Computed values

We ran ωB97X-D3(BJ) on the gas-phase silylation RuCp2 + SiH4 → Ru(SiH3)Cp + CpH and found that its R_Ru–C (reacting bond in reactant 1) is 2.17 Å, its MBO(Ru–C) for the reacting bond in the first reactant is 2.44, its Hirshfeld charge q_Ru in reactant 1 is 0.30 e, its length of the hydrogen–silicon bond that reacts in the second reactant is 1.48 Å and its BO_Mayer(H–Si) of the reacting bond in reactant 2 is 0.96.

We ran ωB97X-D3(BJ) on the product complex of the gas-phase silylation Ru(EtCp)(dmpd) + SiH4 → Ru(SiH3)(dmpd) + EtCpH (singlet; EtCpH: 1-ethylcyclopentadiene, dmpd: 2,4-dimethylpentadienyl) and found that its scissile Ru–C bond distance is 2.13 Å, its Ru–C Mayer BO (bond cleaved in the reaction) is 2.25, its scissile H–Si bond distance is 2.57 Å, its H–Si Mayer BO (bond cleaved in the reaction) is 0.00, its d(Ru–Si) for the bond formed by the reaction is 2.37 Å and its Mayer bond index of the Ru-Si bond that the reaction creates is 0.84.

We ran ωB97X-D3(BJ) on the transition state of the gas-phase reaction Ru(EtCp)2 + C6H5OH → Ru(OC6H5)(EtCp) + EtCpH (singlet path; second reactant: a molecular model of a phenolic hydroxyl; surface modeled: an oxidised carbon mask, or a resist; EtCpH: 1-ethylcyclopentadiene) and found that its length of the breaking Ru–C bond is 2.32 Å, its bond order (Mayer) of the Ru–C bond undergoing cleavage is 1.09, its length of the breaking H–O bond is 1.28 Å, its bond order (Mayer) of the H–O bond undergoing cleavage is 0.34, its length of the forming Ru–O bond is 2.12 Å and its Mayer bond index for the forming Ru-O bond is 0.35.

When the product complex of the gas-phase ligand exchange Ru(C2H5)Cp(CO)2 + AlH3 → RuHCp(CO)2 + AlH2(C2H5) (singlet) is calculated with ωB97X-D3(BJ), the scissile Ru–C bond distance is 3.99 Å, the Ru–C Mayer BO (bond cleaved in the reaction) is 0.00, the scissile Al–H bond distance is 1.94 Å, the Al–H Mayer BO (bond cleaved in the reaction) is 0.20, the d(Ru–H) for the bond formed by the reaction is 1.61 Å and the Mayer bond index of the Ru-H bond that the reaction creates is 0.68.

We ran ωB97X-D3(BJ) on the transition state of the gas-phase protolysis RuCp2 + HCl → RuCpCl + CpH (singlet path) and found that its length of the breaking Ru–C bond is 2.19 Å, its bond order (Mayer) of the Ru–C bond undergoing cleavage is 2.13, its length of the breaking H–Cl bond is 2.02 Å, its bond order (Mayer) of the H–Cl bond undergoing cleavage is 0.20, its length of the forming Ru–Cl bond is 3.23 Å and its Mayer bond index for the forming Ru-Cl bond is 0.23.

We ran ωB97X-D3(BJ) on the gas-phase ligand exchange Ru(dmpd)2 + AlH3 → RuH(dmpd) + AlH2(dmpd) (dmpd: 2,4-dimethylpentadienyl) and found that its R_Ru–C (reacting bond in reactant 1) is 2.15 Å, its MBO(Ru–C) for the reacting bond in the first reactant is 2.79, its Hirshfeld charge q_Ru in reactant 1 is 0.38 e, its length of the aluminum–hydrogen bond that reacts in the second reactant is 1.59 Å, its BO_Mayer(Al–H) of the reacting bond in reactant 2 is 0.95 and its Hirshfeld charge at the Al center of the second reactant is 0.49 e.

We ran ωB97X-D3(BJ) on the product complex of the gas-phase protolysis Ru(C2H5)Cp(CO)2 + CH3OH → Ru(C2H5)(CH3O)(CO)2 + CpH (singlet) and found that its scissile Ru–C bond distance is 2.35 Å, its Ru–C Mayer BO (bond cleaved in the reaction) is 0.76, its scissile H–O bond distance is 2.45 Å, its H–O Mayer BO (bond cleaved in the reaction) is 0.00, its d(Ru–O) for the bond formed by the reaction is 2.01 Å and its Mayer bond index of the Ru-O bond that the reaction creates is 0.69.

We ran ωB97X-D3(BJ) on the transition state of the gas-phase reaction Ru(EtCp)(dmpd) + Si(OH)4 → Ru(OSi(OH)3)(EtCp) + Hdmpd (singlet path; second reactant: a molecular model of a silanol, in a model with no Si-H; surface modeled: silica; Hdmpd: 2,4-dimethyl-1,3-pentadiene, dmpd: 2,4-dimethylpentadienyl) and found that its length of the breaking Ru–C bond is 2.12 Å, its bond order (Mayer) of the Ru–C bond undergoing cleavage is 1.93, its length of the breaking H–O bond is 1.22 Å, its bond order (Mayer) of the H–O bond undergoing cleavage is 0.38, its length of the forming Ru–O bond is 2.14 Å and its Mayer bond index for the forming Ru-O bond is 0.32.

We ran ωB97X-D3(BJ) on the gas-phase ligand exchange Ru(CH3)Cp(CO)2 + AlH3 → RuH(CH3)(CO)2 + AlH2Cp and found that its R_Ru–C (reacting bond in reactant 1) is 2.25 Å, its MBO(Ru–C) for the reacting bond in the first reactant is 1.84, its Hirshfeld charge q_Ru in reactant 1 is 0.33 e, its length of the aluminum–hydrogen bond that reacts in the second reactant is 1.59 Å, its BO_Mayer(Al–H) of the reacting bond in reactant 2 is 0.95 and its Hirshfeld charge at the Al center of the second reactant is 0.49 e.

We ran ωB97X-D3(BJ) on gaseous Ru(CO)(PF3) (name: carbonyl(trifluorophosphine)ruthenium) (remark: a ground state's spin is unsure) and found that its R_Ru–C is 1.787 Å, its R_Ru–P is 2.075 Å and its angle subtended at Ru by C and P is 86 deg.

We ran ωB97X-D3(BJ) on the gas-phase reaction Ru(EtCp)(dmpd) + SiH(NH2)3 → RuH(dmpd) + Si(NH2)3(cyclo[C(CH2CH3)CHCHCHCH]) (second reactant: a molecular model of a hydride on nitride; surface modeled: silicon nitride; dmpd: 2,4-dimethylpentadienyl) and found that its R_Ru–C (reacting bond in reactant 1) is 2.18 Å, its MBO(Ru–C) for the reacting bond in the first reactant is 2.23, its Hirshfeld charge q_Ru in reactant 1 is 0.34 e, its length of the silicon–hydrogen bond that reacts in the second reactant is 1.49 Å, its BO_Mayer(Si–H) of the reacting bond in reactant 2 is 0.95 and its Hirshfeld charge at the Si center of the second reactant is 0.42 e.

We ran ωB97X-D3(BJ) on the transition state of the gas-phase protolysis Ru(C2H5)Cp(CO)2 + CH3OH → Ru(CH3O)Cp(CO)2 + C2H6 (singlet PES) and found that its length of the breaking Ru–C bond is 2.36 Å, its bond order (Mayer) of the Ru–C bond undergoing cleavage is 0.47, its length of the breaking H–O bond is 1.37 Å, its bond order (Mayer) of the H–O bond undergoing cleavage is 0.29, its length of the forming Ru–O bond is 2.17 Å and its Mayer bond index for the forming Ru-O bond is 0.39.